First-principles data

[r²SCAN+SOC] ScZrIrAg (space group F-43m), (110) surface, 4.7 Å film: surface energy = 1.31 J/m2
[hybrid DFT (HSE06)] orthorhombic AlIn2N7Sc4 (space group Imm2, #44): calculated widest gap near the Fermi level = 2.412 eV, calculated gap between filled and empty levels = 2.412 eV